Computed values

La4NiIr3 (space group Pmm2, No. 25) was studied in r²SCAN, where its ⟨V_Bader⟩(La) equals 22.0 Å³, its ⟨V_Bader⟩(Ni) equals 20.7 Å³ and its ⟨V_Bader⟩(Ir) equals 27.2 Å³.

La5Mg2In (space group I4/mmm) was studied in r²SCAN, where its ⟨V_Bader⟩(La) equals 32.1 Å³, its ⟨V_Bader⟩(Mg) equals 29.1 Å³ and its ⟨V_Bader⟩(In) equals 41.5 Å³.

Ba4AsSBr2 (space group P2/m) was studied in r2SCAN+rVV10, where its ⟨V_Bader⟩(Ba) equals 29.9 Å³, its ⟨V_Bader⟩(As) equals 45.0 Å³, its ⟨V_Bader⟩(S) equals 37.7 Å³ and its ⟨V_Bader⟩(Br) equals 41.4 Å³.

La4RuCl5 (space group C2/m, No. 12) was studied in r2SCAN+rVV10, where its ⟨V_Bader⟩(La) equals 24.7 Å³, its ⟨V_Bader⟩(Ru) equals 34.1 Å³ and its ⟨V_Bader⟩(Cl) equals 31.7 Å³.

C14 Laves phase ZrRe2 was studied in r²SCAN, where its ⟨V_Bader⟩(Zr) equals 13.4 Å³ and its ⟨V_Bader⟩(Re) equals 19.4 Å³.

Within r2SCAN+U, K2CeAcO4 (space group P2/m) is found to have a ⟨V_Bader⟩(K) of 20.3 Å³, a ⟨V_Bader⟩(Ce) of 19.0 Å³, a ⟨V_Bader⟩(Ac) of 22.4 Å³ and a ⟨V_Bader⟩(O) of 17.7 Å³.

HfZr3Ni2 (space group Fmm2, No. 42) was studied in r²SCAN, where its ⟨V_Bader⟩(Hf) equals 19.1 Å³, its ⟨V_Bader⟩(Zr) equals 17.9 Å³ and its ⟨V_Bader⟩(Ni) equals 18.1 Å³.

Within r²SCAN, PrSbO4 (space group P21/c, No. 14) is found to have a ⟨V_Bader⟩(Pr) of 17.8 Å³, a ⟨V_Bader⟩(Sb) of 9.0 Å³ and a ⟨V_Bader⟩(O) of 14.9 Å³.

CeAgAl3 (space group I4mm, No. 107) was studied in r²SCAN, where its ⟨V_Bader⟩(Ce) equals 22.6 Å³, its ⟨V_Bader⟩(Ag) equals 30.5 Å³ and its ⟨V_Bader⟩(Al) equals 16.6 Å³.

HfAsSe (space group Immm, No. 71) was studied in r²SCAN, where its ⟨V_Bader⟩(Hf) equals 13.3 Å³, its ⟨V_Bader⟩(As) equals 22.9 Å³ and its ⟨V_Bader⟩(Se) equals 24.3 Å³.

Ca2Ag3ZnSn4 (space group P-4m2, No. 115) was studied in r²SCAN, where its ⟨V_Bader⟩(Ca) equals 15.9 Å³, its ⟨V_Bader⟩(Ag) equals 25.1 Å³, its ⟨V_Bader⟩(Zn) equals 18.3 Å³ and its ⟨V_Bader⟩(Sn) equals 28.5 Å³.

Within r²SCAN, Ca3YRhO6 (space group R-3c, No. 167) is found to have a ⟨V_Bader⟩(Ca) of 11.7 Å³, a ⟨V_Bader⟩(Y) of 12.6 Å³, a ⟨V_Bader⟩(Rh) of 11.1 Å³ and a ⟨V_Bader⟩(O) of 13.5 Å³.